Computed values

* amorphous Si3N4 with surface densities of 4.3 NH2 and 4.3 NH per nm², reaction N-H* + HfCl4 → N-HfCl3* + HCl at a full inhibitor layer of CF3COOH (bound by CF3COOH + NH2* → C2O2F3* + NH3; 3.4 per nm²), less one molecule per cell,, 1.16 nm² surface unit cell, gas-phase pressure of 10 Pa: transition-state theory on rev-vdW-DF2//r2SCAN+rVV10 (remark: not checked against measurements; its edge-sharing tetrahedra may be unusually reactive; one patch of a glass that a learned potential made; the slab has a lower form; with estimated vibrations) Arrhenius Ea of the reaction from the adsorbed state at 250 °C 0.91 eV, log10[k(250 °C)/s⁻¹] for the adsorbed precursor state reacting 4.3, log10 of the backward rate constant (s⁻¹) at 250 °C 11.4, log10 of the reactive sticking coefficient at 250 °C -6.1
* Pca2_1 ZrO2 (111) slab in vacuum (5 cation layers), c as the polar axis, uptake of 3 HCl per surface in a 46 Å² cell: r2SCAN+rVV10 (remark: not checked against measurements; includes the effect of the field from its faces' net charge; it may have no barrier to the lower form; only metastable) half the slab's total excess 2D stress along the 7.17 Å lattice vector (tensile positive) -1.45 N/m, excess in-plane normal force per unit width per face perpendicular to the 7.17 Å cell edge (positive in tension) -1.62 N/m, magnitude of the excess shear stress per face along the 7.17 Å cell edge 0.82 N/m
* clean copper (111) surface, reaction RuCp2 → C10H9Ru* + H* (by C-H scission; RuCp2 = bis(cyclopentadienyl)ruthenium) at a full inhibitor layer of butylphosphonic acid (bound by BuPO3H2 → PC4H10O3* + ½ H2; 5.4 per nm²), 1.48 nm² surface unit cell, gas-phase pressure of 10 Pa: transition-state theory on rev-vdW-DF2//r2SCAN+rVV10 (remark: not checked against measurements; a surface atom is drawn up, over an unknown barrier; an inhibitor lifts off the surface, over an unknown barrier; from a constrained structure, not a true saddle; includes a rearrangement of the surface; the final products' energy is unknown; the inhibitors move aside, over an unknown barrier; with estimated vibrations) log10(net TOF / s⁻¹) at 150 °C, without competing reactions -39.4, log10(net TOF / s⁻¹) at 250 °C, without competing reactions -31.8, log10(net TOF / s⁻¹) at 350 °C, without competing reactions -26.6
* Si–Ge bond cleavage in Si(GeH3)(OH)2-GeH3 (a cluster model of SiGe) by HF in aqueous solution, with 3 extra explicit water molecules and 1 M etchant, via an associative route: ωB97M-V/C-PCM//B3LYP-D4 (remark: this method missed its lab check) G_rel of the reactant complex (RC) at 25 °C, with the infinitely separated reactants set to zero 23.5 kJ mol⁻¹, Gibbs activation energy ΔG‡ of TS1 measured from the separate reactants (2 H transfers with formation of the Si-F bond, 25 °C) 61.8 kJ mol⁻¹, relative Gibbs energy of intermediate 1 (adduct, 25 °C, separated reactants = 0) 52.4 kJ mol⁻¹, relative free energy of the bond-cleaved second intermediate bearing a new group on its center (25 °C, sum of isolated reactants set to zero) 41.3 kJ mol⁻¹, relative Gibbs energy of the post-reaction complex (25 °C, separated reactants as zero) -95.5 kJ mol⁻¹
* O_i at the Σ5 (210)[001] STGB in NiAl (CsCl type), segregant areal density 1.36 nm^-2: r2SCAN + Landauer transport (remark: this method missed its lab check on pure metals' clean boundaries; may not be converged) impurity-induced excess boundary resistance (resistance × area) 0.072 fΩ m², RA product 0.890 fΩ m², 1 − T̄ (T̄ = mean electron transmission probability) 47.5 %, conductance per area from the Landauer formula 0.5338 ×10¹⁵ S/m²
* h-BN, (B_N–H_i) defect complex, expt. lattice, q = -1, sym. Cs: PBEsol minimum B-H bond distance at the defect site 1.226 Å
* a Si vacancy near the interface of Si4O5N2 on Si(001), 3.3 Å into the Si from interface 2, at a site bonded to 4 Si: HSE06 (remark: one site in one model) net spin magnetic moment in charge state 0 0.00 Bohr magnetons, nearest Si–Si spacing across the vacancy for q = 0 2.53 Å
* gaseous Cu(C2H4)⁺, singlet, cation of: (ethylene)copper: ωB97X-D3(BJ) Hirshfeld charge of the copper atom 0.73 e, net charge on the bound ethylene molecule from Hirshfeld population analysis 0.28 e